Computed values

compound  space group  system  functional  remark  result
Au  No. 225  interstitial O diffusion, O2 atmosphere at 1 bar, treated as a dilute solid solution with no compound precipitation  r2SCAN + harmonic transition-state theory  this method missed its lab check on diffusivities  log₁₀[Φ/(atoms m⁻¹ s⁻¹)] at 100 °C -5.4; log₁₀[Φ/(atoms m⁻¹ s⁻¹)] at 400 °C 5.2; log₁₀[Φ/(atoms m⁻¹ s⁻¹)] at 800 °C 10.1
1 ML H(fcc)/Ru(0001)  -  reaction HfCp(NMe2)3 → Hf(NMe2)3* + C5H5* (HfCp(NMe2)3 = (cyclopentadienyl)tris(dimethylamido)hafnium), 1.01 nm² supercell  rev-vdW-DF2//r2SCAN+rVV10  r2SCAN+rVV10 missed its lab check on barriers; a lower, reacted state exists; crowded by its periodic images  activation barrier from the adsorbed state 1.86 eV
wurtzite Al0.67Sc0.33N with 16.7% B on the cation sublattice  -  (0001) film, +2% biaxial strain, one Al24Sc16B8N48 SQS, single-domain  PBEsol  not checked against measurements  C11 240 GPa; C12 124 GPa; C13 116 GPa; C33 152 GPa; C44 100 GPa
a Si vacancy with added 2 H near the interface of SiO2 on the polar faces of 4H-SiC  -  3.2 Å into the 4H-SiC from interface 1, the Si face, (0001), of 4H-SiC against SiO2  TASK  one site in one model; the same calculation in HSE06 missed its lab check  -1/-2 trap level above the valence band edge of 4H-SiC 1.68 eV
β-Ga2O3  -  F(O)–V(Ga) pair, charge -1, spin 1/2, on the Ga site with 4 O at a mean 1.84 Å and the O site with 3 Ga at a mean 1.91 Å, about Cs symmetry, nucleus: O with 4 Ga at 1.88 to 2.10 Å, 2.73 Å from the atom with the most spin, mean of 2 alike  r2SCAN on HSE06 geometries  in a test radical the isotropic part was over 25% off the all-electron value  isotropic part of the ¹⁷O hyperfine tensor -5.51 MHz; b(¹⁷O) in A∥ = a + 2b -5.80 MHz
amorphous Al2O3 surface at a coverage of 7.2 OH per nm²  -  Hf atom (bonded to 4 I, and to 3 O of the surface) of intact adsorbed HfI4, adsorbate coverage of 0.90 per nm²  r2SCAN ΔSCF on r2SCAN+rVV10 geometries  its lab check passed, but had no case like this; one small patch, and a learned potential made the glass; the surface is metastable, as it has a lower form; its calibration, in a metal, may not carry over; a bond of the surface opens; less sure for a transition metal in a compound  Hf 4f7/2 core-electron binding energy (CEBE) from the adsorbate-free substrate's vacuum level on a scale anchored to one measured line 21.80 eV
organosilicate glass (SiCOH) with one methyl group to three Si (modelled as Si30C10O55H30)  -  one Kr atom, at one cell's bottleneck, in a ring of 12 Si and 12 O atoms, centred 1.58 Å from the nearest atom of the undisturbed glass, closest contact Kr to H 2.65 Å, at the transition state  r2SCAN+rVV10  the glass is a bond-switching model  Bader atomic charge Q(Kr) 0.01 e; largest atomic displacement u_max (glass atoms only) 1.84 angstrom; strain energy of the glass network 0.61 eV
P63mc GaN containing 2.7×10²¹ cm⁻³ of Ge_N substitutional defects (6.25% of N sites)  -  periodically repeated neutral dopants, lattice constants fixed at the undoped r2SCAN values, no SOC  HSE06 on r2SCAN geometries  not checked against measurements; one dopant per cell can't show mixed charge states  no. of free carriers per dopant (host conduction or valence band) 0.00